First-principles data

According to r2SCAN ΔSCF, a Ga atom (neighbours O at 1.82, 1.83, 1.84 and 1.93 Å; nearest metal Ga at 3.05 Å; 2.35 Å from the defect) at an O vacancy (charge +2; the missing O was bonded to 2 Ga and 1 Zn; nearest metals Ga at 1.6 Å, Ga at 2.4 Å, Zn at 2.8 Å, Ga at 3.4 Å and Ga at 3.6 Å) in gallium zinc oxide (amorphous, 5 Ga per 1 Zn) (remark: not checked against measurements; a learned potential made the glass; without the cell's charged background, about 0.2 eV higher per unit of positive charge) has a Ga 2p core-level shift (CLS) from the mean Ga binding energy in the pristine film of 0.24 eV.
According to HSE06 ΔSCF on r2SCAN geometries, a Ga atom (neighbours O at 1.81, 1.87, 1.99 and 2.08 Å; H at 1.59 Å; nearest metal Ga at 3.04 Å; 1.58 Å from the defect) at an O vacancy with one H 3.2 Å away (charge -1; as H on metal; the missing O was bonded to 3 In and 1 Ga; the metals nearest to the vacant site are Ga at 1.7 Å, In at 1.8 Å, In at 2.5 Å, Ga at 3.6 Å and Ga at 3.7 Å) in indium gallium oxide (amorphous, 1 In per 1 Ga) (remark: not checked against measurements; a learned potential made the glass; metals trap two of the electrons, and in HSE06 such forms are almost never as stable as charge +1; without the cell's charged background, about 0.2 eV higher per unit of positive charge) has a Ga 2p core-level shift (CLS) from the mean Ga binding energy in the pristine film of -0.17 eV.
At the PBEsol ΔSCF on HSE06 geometries level, a Ga atom (bonded to 3 N at 1.86 to 1.87 Å; 2.4 Å from the defect's centre; 4.3 Å into the GaN from the interface at the N face (000-1) of GaN) at an N vacancy (charge +3; 3.6 Å into the GaN from the interface at the N face (000-1) of GaN) in a stack of pseudomorphic Al0.25Ga0.75N/GaN(0001) (remark: atoms' shifts narrowly missed their lab check; one small model of the interface; the alloy is an ordered stand-in; a final state kept from drawing electrons into an empty level) shows a ΔE_B(Ga 2p) relative to the same atom in the defect-free system of 1.70 eV, an initial-state contribution to the Ga 2p core-level shift relative to the same atom without the defect of 1.92 eV and a final-state term of ΔE_B(Ga 2p) relative to the same atom in the defect-free model of -0.22 eV.
According to r2SCAN ΔSCF, a Ga atom (with a share of the trapped electrons; neighbours O at 1.90, 1.93 and 1.94 Å; nearest metal Ga at 2.62 Å; 1.71 Å from the defect) at an O vacancy with one H 2.3 Å away (charge -1; as H on metal; the missing O was bonded to 1 In and 3 Ga; the metals nearest to the vacant site are Ga at 1.6 Å, Ga at 1.7 Å, Ga at 2.3 Å, In at 2.7 Å and Ga at 3.3 Å) in indium gallium oxide (amorphous, 1 In per 2 Ga) (remark: not checked against measurements; a learned potential made the glass; metals trap two of the electrons, and in HSE06 such forms are almost never as stable as charge +1; without the cell's charged background, about 0.2 eV higher per unit of positive charge) has a Ga 2p core-level shift (CLS) from the mean Ga binding energy in the pristine film of -0.25 eV.
At the r2SCAN ΔSCF level, a Ga atom (neighbours O at 1.82, 1.85 and 1.86 Å; H at 1.65 Å; nearest metal Zn at 3.03 Å; 1.65 Å from the defect) at an O vacancy holding one H (charge +1; as H on metal; the missing O was bonded to 2 Ga and 1 Zn; nearest metals Zn at 1.9 Å, Ga at 2.0 Å, Ga at 3.1 Å, Zn at 3.3 Å and Zn at 3.5 Å) in gallium zinc oxide (amorphous, 1 Ga per 1 Zn) (remark: not checked against measurements; a learned potential made the glass; without the cell's charged background, about 0.2 eV higher per unit of positive charge) shows a Ga 2p core-level shift (CLS) from the mean Ga binding energy in the pristine film of 0.09 eV.
At the HSE06 ΔSCF on r2SCAN geometries level, a Ga atom (neighbours O at 1.80, 1.88, 1.89 and 1.92 Å; nearest metal Ga at 3.04 Å) in non-crystalline In–Ga–Zn oxide with [In]:[Ga]:[Zn] = 1:2:1 (pristine structure from quench run 5) (remark: not checked against measurements; a learned potential made the glass) shows a Ga 2p core-level shift (CLS) from the mean Ga binding energy in the pristine film of 0.54 eV.
At the HSE06 ΔSCF on r2SCAN geometries level, a Ga atom (neighbours O at 1.82, 1.84, 1.96, 2.07 and 2.26 Å; nearest metal Zn at 2.97 Å; 2.34 Å from the defect) at interstitial H (charge +1; as a hydroxyl; nearest metals Ga at 2.3 Å, Zn at 2.4 Å, Zn at 2.4 Å, Ga at 2.7 Å and Ga at 3.0 Å) in non-crystalline In–Ga–Zn oxide with [In]:[Ga]:[Zn] = 1:4:1 (remark: not checked against measurements; a learned potential made the glass; without the cell's charged background, about 0.2 eV higher per unit of positive charge) shows a Ga 2p core-level shift (CLS) from the mean Ga binding energy in the pristine film of 0.37 eV.
At the LAK ΔSCF on r2SCAN geometries level, a Ga atom (neighbours O at 1.82, 1.91 and 1.92 Å; H at 1.61 Å; nearest metal Ga at 2.87 Å; 1.62 Å from the defect) at an O vacancy holding one H (charge +1; as H on metal; the missing O was bonded to 2 Ga and 1 Zn; nearest metals Ga at 1.7 Å, Ga at 1.7 Å, Zn at 2.6 Å, Ga at 3.5 Å and Zn at 3.5 Å) in non-crystalline In–Ga–Zn oxide with [In]:[Ga]:[Zn] = 2:3:1 (remark: not checked against measurements; a learned potential made the glass; includes a lasting rearrangement of the glass; without the cell's charged background, about 0.2 eV higher per unit of positive charge) shows a Ga 2p core-level shift (CLS) from the mean Ga binding energy in the pristine film of 0.25 eV.
At the HSE06 ΔSCF on r2SCAN geometries level, a Ga atom (neighbours O at 1.85, 1.92, 1.92 and 2.04 Å; H at 1.71 Å; nearest metal Ga at 2.91 Å; 1.71 Å from the defect) at interstitial H (charge -1; as H on metal; nearest metals Ga at 1.7 Å, In at 1.8 Å, Ga at 2.3 Å, In at 2.8 Å and Ga at 3.6 Å) in indium gallium oxide (amorphous, 1 In per 5 Ga) (remark: not checked against measurements; a learned potential made the glass; usually not the lowest form at this charge; without the cell's charged background, about 0.2 eV higher per unit of positive charge) shows a Ga 2p core-level shift (CLS) from the mean Ga binding energy in the pristine film of 0.26 eV.
According to HSE06 ΔSCF on r2SCAN geometries, a Ga atom (with a share of the trapped electrons; neighbours O at 1.89, 1.94 and 1.99 Å; nearest metal Ga at 2.44 Å; 3.18 Å from the defect) at interstitial H (charge -1; as a hydroxyl; nearest metals Ga at 2.4 Å, Zn at 2.5 Å, Zn at 2.7 Å, Ga at 3.2 Å and Ga at 3.2 Å) in amorphous Ga-Zn oxide (Ga:Zn = 2:1) (remark: not checked against measurements; a learned potential made the glass; metals trap two of the electrons; without the cell's charged background, about 0.2 eV higher per unit of positive charge) has a Ga 2p core-level shift (CLS) from the mean Ga binding energy in the pristine film of -0.31 eV.
According to HSE06 ΔSCF on r2SCAN geometries, a Ga atom (with a share of the trapped electrons; neighbours O at 1.88, 1.89 and 1.93 Å; nearest metal Ga at 2.56 Å; 1.48 Å from the defect) at an O vacancy with one H 2.8 Å away (charge -1; as H on metal; the missing O was bonded to 2 Ga and 2 Zn; the metals nearest to the vacant site are Ga at 1.5 Å, Ga at 1.6 Å, Zn at 2.5 Å, Zn at 2.8 Å and Ga at 3.6 Å) in amorphous InGaZnO4 with a low mass density of 5.24 g cm⁻³ (remark: not checked against measurements; a learned potential made the glass; metals trap two of the electrons, and in HSE06 such forms are almost never as stable as charge +1; without the cell's charged background, about 0.2 eV higher per unit of positive charge) has a Ga 2p core-level shift (CLS) from the mean Ga binding energy in the pristine film of -0.52 eV.
At the HSE06 ΔSCF level, a Ga atom (bonded to 2 N at 1.87 to 1.91 Å, 1 O at 1.93 Å and 1 F at 2.08 Å; bonded to the added F; 0.7 Å into the GaN from the interface at the Ga face (0001) of GaN) at an N vacancy with added F (charge +2; 1.4 Å into the GaN from the interface at the Ga face (0001) of GaN) in a stack of SiO2/GaN system (polar GaN orientations) (remark: atoms' shifts narrowly missed their lab check; one small model of the interface) shows a ΔE_B(Ga 2p) relative to the same atom in the defect-free system of 1.62 eV.